First-principles data

1. Sr₃Sb₂O₈ (#166): LDA+U theoretical band gap 2.6 eV
2. La₃RuSn (#221), at 1 GPa: HSE06 volume 31 Å³/atom
3. NbWCo₄ (#216): MACE-MPA-0 (machine-learned potential) longitudinal speed of sound in a polycrystal 5.548 km/s, transverse speed of sound in a polycrystal 2.733 km/s, elastic Debye temperature 395.1 K
4. Nb4W5 (I4/mmm), +2.4% uniaxial strain along [110]: HSE06 volume 17 Å³/atom
5. Nb₅Pd₂ (#139): r2SCAN elastic constant C33 263.1 GPa, elastic constant C44 40.30 GPa, Poisson's ratio (Hill average) 0.386, longitudinal speed of sound in a polycrystal 5.133 km/s, transverse speed of sound in a polycrystal 2.209 km/s, elastic Debye temperature 288.2 K
6. calcium ferrite-type CaAl₂O₄ (#62): HSE06 theoretical band gap 6.8 eV
7. Li3NiO2 (P42/mnm): PBEsol volume 11 Å³/atom
8. xenon(II) fluoride (XeF₂) (#139): SevenNet-0+D3(BJ) (machine-learned potential) volume 23 Å³/atom
9. BaYCo₄P₄ (#123), at 3 GPa: PBEsol elastic constant C33 177.4 GPa, elastic constant C44 89.09 GPa, Poisson's ratio (Hill average) 0.252, longitudinal speed of sound in a polycrystal 6.100 km/s, transverse speed of sound in a polycrystal 3.514 km/s, elastic Debye temperature 473.5 K
10. Si₅Ge₆C (#156), under uniaxial strain of -1.5% in the [0001] direction: GFN1-xTB (tight binding) theoretical band gap 0.0 eV
11. Y3ScGeBiTe2 (Pm): PBEsol volume 27 Å³/atom
12. Ga₂F₃ (#12), at 4 GPa: r2SCAN mean electron effective mass 0.59 m_e
13. Au2GaSn2 (Cmc21), +2.4% uniaxial strain along [010]: MACE-MPA-0 (machine-learned potential) energy relative to the unstrained cell 1.594 meV/atom, uniaxial stress, positive in tension 0.858 GPa
14. Li₂BaCrO₄ (#121), udud magnetic order: MN15-L largest spin moment on one atom 2.127 μB
15. KH₂PO₃S (#8), under biaxial strain of +3% in the (001) plane, other dimensions fixed: PBEsol mean distance to the nearest neighbour 1.513 Å, shortest distance from H to its first shell of neighbours 1.045 Å, longest distance from H to its first shell of neighbours 1.045 Å
16. Ba2AlSnP (P21/m): LDA formation energy -0.8 eV/atom
17. Ga₂SiGeO₆ (#157): LDA mean electron effective mass 0.31 m_e
18. MnCo3Al2 (P-3m1): OFR2 (remark: doubtful: it includes the strain energy of another functional's geometry) formation energy -0.5 eV/atom
19. vanadium digermanide (VGe₂) (#180): HSE06 volume 14 Å³/atom
20. indium monobismuthide (InBi) (#187), under uniaxial strain of -1% in the [0001] direction: r2SCAN+D3(BJ) (remark: doubtful: the k-mesh, or the interpolation on it, may be too coarse) density of states within about 0.2 eV of the Fermi level 0.512 states/eV per atom, energy relative to the unstrained cell -1.021 meV/atom, uniaxial stress, positive in tension -0.533 GPa
21. IrNi (#141): HSE06 volume 12 Å³/atom
22. Cd3PbSe4 (Pm-3m): rSCAN density of states within about 0.2 eV of the Fermi level 0.128 states/eV per atom
23. Na₂ZrSeO₆ (#148): PBEsol theoretical smallest direct gap 1.869 eV
24. C3H5ClN2O (P21/c): LDA mean electron effective mass 2.49 m_e